Simulation summary

Compound & Symmetry & Case & Functional & Remark & Result \\
\hline
dissociative electron attachment to gas-phase MoBr(CO)₄ yielding Br⁻ and Mo(CO)₄ & - & - & ωB97M-V//ωB97X-D3(BJ) & not checked against measurements & thermochemical threshold energy at 0 K -0.59 eV \\
ZrO$_2$ (monoclinic, P21/c) & - & pinned to the (111) surface mesh of the polar phase at -3% biaxial strain, own lowest-energy film orientation & HSE06 on r²SCAN+rVV10 geometries & not checked against measurements & energy relative to the polar Pca21 film -9.3 meV per formula unit \\
clean C54-TiSi$_2$(001) & - & C atom (bonded to 2 C and N; one of 2 alike) of intact adsorbed benzotriazole, at a coverage of 0.64/nm² & r²SCAN ΔSCF on r²SCAN+rVV10 geometries & not checked against measurements; the thin slab distorts; the surface is metastable, as it has a lower form & core-level C 1s binding-energy shift (relative to C bonded to N and 2 C in gaseous benzotriazole, 1.38, 1.40 and 1.41 Å from its heavy neighbours, after adding the adsorbate-free surface's work function) -1.68 eV; initial-state part of the C 1s shift (relative to C bonded to N and 2 C in gaseous benzotriazole, 1.38, 1.40 and 1.41 Å from its heavy neighbours, after adding the adsorbate-free surface's work function) 0.67 eV; final-state (screening) part of the C 1s shift (relative to C bonded to N and 2 C in gaseous benzotriazole, 1.38, 1.40 and 1.41 Å from its heavy neighbours, after adding the adsorbate-free surface's work function) -2.35 eV \\
Ni on free-standing graphene with an O_4 divacancy (O substituting rim carbons) & - & - & rev-vdW-DF2 on r²SCAN+rVV10 geometries & the same calculation in r2SCAN+rVV10 missed its lab check & binding energy (at its deepest site, against the free atom, positive if bound) 1.78 eV; energy relative to an adatom on the pristine sheet (at its deepest site) -0.27 eV \\
β-Si3N4(0001) with 6.0 NH2 and 6.0 NH per nm² & - & surface N atom (bonded to 2 H and Si, and to Ga of the adsorbate; donating 2 H bonds to N; 0.1 Å below the adsorbate-free surface's top heavy atom) beside intact adsorbed GaCl3, coverage 0.67 per nm² & r²SCAN+rVV10 & - & shortest bond length N-H 1.03 Å; longest bond length N-H 1.04 Å; bond length N-Si 1.80 Å; bond length N-Ga (to the adsorbate) 1.97 Å; shortest hydrogen-bond length from H to its acceptor (donated to N) 1.84 Å \\
free-standing HfO$_2$ slab (parent phase: polar orthorhombic Pca21, orientation: (001), cation layers: 6) & - & polar axis along c, uptake of 2 H$_2$O per face per 26 Å² cell, face polarity as cut & r²SCAN+rVV10 & not checked against measurements; the film left that phase as it relaxed, and what it became depends on the search & mean cation Bader charge in cation layer 1 (counted from the polarization's positive face) 2.66 e; mean cation Bader charge in cation layer 2 (counted from the polarization's positive face) 2.65 e; mean cation Bader charge in cation layer 3 (counted from the polarization's positive face) 2.65 e; mean cation Bader charge in cation layer 4 (counted from the polarization's positive face) 2.65 e; mean cation Bader charge in cation layer 5 (counted from the polarization's positive face) 2.65 e; mean cation Bader charge in cation layer 6 (counted from the polarization's positive face) 2.66 e \\
F⁻-promoted Si–O bond hydrolysis of the SiO$_2$ cluster model Si(OSiH$_3$)$_2$(OH)-OSiH$_3$ in water & - & 3 additional explicit water molecules, 1 M etchant, associative pathway, not the lowest path found & r²SCAN-D4/SMD//B3LYP-D4 & this method missed its lab check & Gibbs energy barrier at 25 °C (largest rise from the reactants or any minimum reached first) 72.7 kJ/mol \\
decomposition of adsorbed Ti(NH$_2$)Cl$_3$ to adsorbed TiCl$_3$ and adsorbed NH$_2$ on N/Ti-terminated TiN(100) & - & - & r²SCAN+rVV10//rev-vdW-DF2 & this method puts whole depositions too far uphill & reaction energy (each species adsorbed separately) 1.65 eV \\
disilicon dinitride oxide & Cmc2$_1$, No. 36 & P–H complex (P$_{Si}$–H$_{i}$), charge +1, spin 1/2, about C1 symmetry, nucleus: N with 3 Si at 1.72 to 1.73 Å, 2.52 Å from the atom with the most spin & r²SCAN on HSE06 geometries & this charge is never the stable one & quadrupole coupling eQVzz/h of ¹⁴N -2.09 MHz; net spin on the atom (in its Voronoi cell) 0.038 electrons \\
amorphous InGaZnO_x (In/Ga/Zn molar ratio 1/3/2) & - & Zn atom (bonded to 3 O; to 4 O without the defect; 1.45 Å from the defect) at an O vacancy (charge 0; the missing O was bonded to 1 In, 1 Ga and 2 Zn; nearest metals Ga at 1.4 Å, Zn at 1.4 Å, In at 2.5 Å, Zn at 2.7 Å and Zn at 3.4 Å) & r²SCAN & not checked against measurements; a learned potential made the glass; with the core hole its sign may differ & initial-state Zn 1s binding-energy shift (relative to its element's mean in the defect-free film) 0.91 eV; initial-state Zn 1s binding-energy shift (relative to the same atom without the defect) 0.51 eV \\
hydroxylated α-cristobalite SiO$_2$(101) (single silanols, 4.9 OH/nm²) & - & N atom (in a molecule with no bond to the surface; bonded to H, N and C; donating an H bond to O) of intact adsorbed benzotriazole, at a coverage of 0.61/nm² & HSE06 ΔSCF on r²SCAN+rVV10 geometries & its lab check passed, but had no case like this & core-level N 1s binding energy (from the vacuum level of the adsorbate-free surface, calibrated to one measured line) 406.80 eV \\
HF$_2$⁻-mediated Si–O bond scission in the SiO$_2$ model cluster Si(OSiH$_3$)$_2$Cl-OSiH$_3$ in water & - & associative attack at 1 molar etchant, with 3 more water molecules included explicitly & ωB97M-V/C-PCM//B3LYP-D4 & this method missed its lab check; the change with temperature is unreliable & log10 of the Eyring rate per bond in s⁻¹ (80 °C, 1 mol/L of etchant) 2.6 \\
gas-phase reaction HF + Si(OCH3)(OSiH3)3 → CH3OH + SiF(OSiH3)3 & - & second reactant: a molecular model of a methoxy group; surface modeled: silica & transition-state theory with Eckart tunneling on ωB97M-V//ωB97X-D3(BJ) & not checked against measurements & log10 of the rate constant in cm³ molecule⁻¹ s⁻¹ (100 °C, high-pressure limit) -22.0; log10 of the rate constant in cm³ molecule⁻¹ s⁻¹ (200 °C, high-pressure limit) -20.4; log10 of the rate constant in cm³ molecule⁻¹ s⁻¹ (300 °C, high-pressure limit) -19.3; log10 of the rate constant in cm³ molecule⁻¹ s⁻¹ (400 °C, high-pressure limit) -18.5 \\
vacancy-compensated Mg-doped Hf$_{0.5}$Zr$_{0.5}$O$_2$ (monoclinic, P21/c) with 3.12% Mg on cation sites and 1.56% vacancies on O sites & - & film constrained in plane to the (001) net of the polar phase, biaxially strained by -3%, own lowest-energy orientation, alloy modeled by one Zr$_{16}$Hf$_{15}$MgO$_{63}$ SQS & r²SCAN & not checked against measurements & energy relative to the polar Pca21 film -42.5 meV per formula unit \\
4H-SiC & P63mc & Ge on Si's site next to a vacancy of C, 4H polytype, charge +1, spin 1/2, on the hexagonal site of Si and the quasi-cubic site of C, about Cs symmetry, nucleus: Si with 3 C at 1.84 to 1.89 Å, 3.27 Å from the atom with the most spin & PBEsol on HSE06 geometries & - & net spin on the atom (in its Voronoi cell) 0.114 electrons \\
tungsten monocarbide & P$\bar{6}$m2, No. 187 & vacancy-mediated migration of Si, C-site substitutional–vacancy pair, vacancy also on the C site & RPBE on r²SCAN geometries & not checked against measurements; activation energies built on it missed their lab check & migration barrier (within the (001) plane) 3.29 eV; upper bound on the migration barrier (in all three dimensions) 6.40 eV; top of the highest hop in which the guest moves (above the lowest guest-vacancy pair) 2.23 eV \\
thermal ALD, film: WSi$_2$, starting surface: tetragonal WSi$_2$(112), Si-terminated, pulse sequence: W(CO)$_6$, SiH$_3$CH$_3$ & - & doses: 10 Pa for 2 s then 100 Pa for 10 s, with 5 s purges & a mean-field microkinetic model on r²SCAN+rVV10//rev-vdW-DF2 (worse than guessing on published processes) & this model missed its lab check; growth from the precursor alone may be false; the model has no sink for the precursor's carbon, so any that stays limits growth; saturation is unsure, as dense layers rebuild the surface; no growth of WSi2, with solid SiC favoured; that may be false, as this functional puts deposition too far uphill; not yet steady & net Si growth per cycle (300 °C) 0.011 atoms/nm²; net W growth per cycle (300 °C) 0.0058 atoms/nm²; net Si growth per cycle (400 °C) 0.0083 atoms/nm²; net W growth per cycle (400 °C) 0.00 atoms/nm² \\
heavily doped InGaZnO$_4$ (R3m) in which 3.1×10²¹ beryllium atoms per cm³ replace 25% of the zinc atoms & - & crystalline, separate Ga and Zn layers, periodic dopants (q = 0), undoped r2SCAN cell, w/o SOC & HSE06 on r²SCAN geometries & not checked against measurements & band velocity relative to the undoped band's (corrected for the array's band folding, conduction band, at the level that one electron per dopant would reach) 0.97; spectral weight kept by the unfolded band (conduction band, at the level that one electron per dopant would reach) 95 %; share of the band on Be (conduction band, at the level that one electron per dopant would reach) 0.8 %; share of the band on the replaced atom before doping (conduction band, at the level that one electron per dopant would reach) 2.0 % \\
the gas-phase dissociation HNMe2 → NHMe + CH3 & - & parent molecule: dimethylamine & ωB97M-V//ωB97X-D3(BJ) & not checked against measurements & bond dissociation energy at 0 K 3.43 eV \\
amorphous InGaZnO4 (cooled at 270 K/ps) & - & H atom (of a hydroxyl; nearest O at 0.977 and 1.81 Å; its O has Zn at 2.15 Å (which has 3 O), In at 2.18 Å (6 O), In at 2.37 Å (5 O)) at interstitial H (charge -1; as a hydroxyl; nearest metals Ga at 2.4 Å, In at 2.5 Å, Zn at 2.5 Å, In at 2.8 Å and In at 2.8 Å) & LAK on r²SCAN geometries & such values missed their lab check, which had only other elements; a learned potential made the glass; metals trap two of the electrons, and in HSE06 such forms are almost never as stable as charge +1; includes a lasting rearrangement of the glass & quadrupole coupling C_Q of ²H 0.255 MHz; field-gradient asymmetry η 0.03 \\
excess carbon atom in a-Ti$_{42}$Si$_8$N$_{50}$ & - & in one cell, at the highest saddle of the easiest endless path, with nearby atoms N 1.86, Ti 1.98, Ti 2.00, Ti 2.10, Ti 2.50 Å away & r²SCAN & a learned potential made the glass & imaginary vibrational frequency of C in the fixed host (lowest of three modes) 292 cm⁻¹; vibrational frequency of C in the fixed host (middle of three modes) 492 cm⁻¹; vibrational frequency of C in the fixed host (highest of three modes) 688 cm⁻¹ \\
bare (0001)-oriented ruthenium surface & - & C atom (in C4H9S; bonded to 3 H and C) of reacted BuSH (split into C4H9S (on Ru) and H (on Ru)), at a coverage of 0.99/nm² & RPBE ΔSCF on r²SCAN+rVV10 geometries & not checked against measurements; other products may be lower & core-level C 1s binding-energy shift (relative to C bonded to 3 H and C in gaseous BuSH, after adding the adsorbate-free surface's work function) -1.15 eV \\
B2 ZrRu & Pm-3m & r2SCAN structure & r²SCAN + Boltzmann transport with a constant mean free path & this method missed its lab check & ordinary weak-field Hall coefficient at 295 K (negative if electron-like) 2.66 ×10⁻¹⁰ m³/C \\
pair of neutral Mn and Hg atoms in vacuum & - & lowest-energy state found, with respect to the isolated atoms & scalar-relativistic CCSD(T) & not checked against measurements & interaction energy (0.3 Å apart) 10978.7 eV; interaction energy (0.35 Å apart) 7274.4 eV; interaction energy (0.8 Å apart) 447.1 eV; interaction energy (0.9 Å apart) 273.8 eV; interaction energy (1 Å apart) 174.2 eV; interaction energy (1.1 Å apart) 114.5 eV \\
gas-phase reaction Ga(NEtMe)3 → GaH(NEtMe)2 + MeN=CHMe & - & - & transition-state theory on r²SCAN-D4//PBE0-D3(BJ) & not checked against measurements & log10 of the high-pressure rate constant in s⁻¹ (200 °C) -3.5; log10 of the high-pressure rate constant in s⁻¹ (300 °C) -0.6; log10 of the high-pressure rate constant in s⁻¹ (400 °C) 1.4 \\
polar orthorhombic (Pca21) Hf0.5Zr0.5O2 with Y on 6.25% of the cation sites and compensating vacancies on 1.56% of the O sites & - & (001) film at -2% biaxial strain, one quasi-random Hf15Zr15Y2O63 cell, single domain, axis 1 the long one and 3 along the polarization as counted from fluorite & r²SCAN & not checked against measurements & elastic constant C44 89 GPa; elastic constant C55 88 GPa; elastic constant C66 131 GPa \\
F interstitial in an amorphous In-Ga mixed oxide (In:Ga = 1:2 by moles of metal) & - & site where it relaxes to a fluoride ion in the -1 charge state, F coordinated to Ga (1.95 Å) and In (2.11 Å), Fermi level at the CBM, relative to ½F$_2$ & HISS & a learned potential made the glass; not checked against measurements; one site in one model & formation energy (charge -1) -4.33 eV \\
LiPdIn$_2$ & Fm$\bar{3}$m, No. 225 & r²SCAN geometry & PBEsol + Boltzmann transport with a constant mean free path & not checked against measurements & transverse orbital magnetoresistance Δρ/ρ (averaged over three axes, with field times mean free path at 100 T nm) 1.0 %; transverse orbital magnetoresistance Δρ/ρ (averaged over three axes, with field times mean free path at 1000 T nm) 25 %; longitudinal orbital magnetoresistance Δρ/ρ (averaged over three axes, with field times mean free path at 100 T nm) 0.58 %; longitudinal orbital magnetoresistance Δρ/ρ (averaged over three axes, with field times mean free path at 1000 T nm) 17 % \\
single Br_Mo defect on a site 4.0 Å under the stepped (321) surface of Mo & - & - & r²SCAN+rVV10 on rescaled rev-vdW-DF2 geometries & the same calculation in rev-vdW-DF2 missed its lab check on pure metals & substitution energy (Br taken from gaseous HBr minus ½ H2, Mo returned to solid Mo) 4.01 eV \\
free-standing Hf$_{0.5}$Zr$_{0.5}$O$_2$ slab (parent phase: polar orthorhombic Pca21, orientation: (011), cation layers: 8) & - & polar axis c, Hf and Zr in alternate planes, at -3% biaxial strain, with 1 × (OH⁻ added on the positive face and H⁺ added on the negative face) per 35 Å² cell & HSE06 on r²SCAN+rVV10 geometries & not checked against measurements; sensitive to the arrangement of H; the k-mesh can miss a band edge & ionisation energy (polarization's positive face) 7.53 eV; ionisation energy (polarization's negative face) 6.44 eV; electron affinity (polarization's positive face) 2.50 eV; electron affinity (polarization's negative face) 1.42 eV; calculated band gap (counting any surface states) 5.0 eV \\
aluminium arsenide & - & substitutional B on the Al site, chemical potentials referenced to the elemental phases & r²SCAN with HSE06 band edges & not checked against measurements & formation energy with Fermi level in mid gap 2.28 eV; most stable charge with Fermi level in mid gap 0.00 e \\
SiH(NMe2)3 adsorbed on bare β-Ga2O3(010) & - & undissociated, 0.73 molecules/nm² & r²SCAN+rVV10 & the surface is metastable, as it has a lower form; at best metastable, as a reacted form is lower in r2SCAN+rVV10 & shortest bond from adsorbate N to surface Ga 1.95 Å; shortest bond from adsorbate Si to surface O 1.82 Å; largest change in Si-N bond length on adsorption 0.217 Å; largest change in C-N bond length on adsorption 0.051 Å; largest change in Si-H bond length on adsorption 0.032 Å \\